DFT results

Calculations on CoTiW2S6 (cobalt titanium tungsten sulfide) (P312, no. 149) with r²SCAN+rVV10 yield an average volume per atom of 17 Å³ per atom.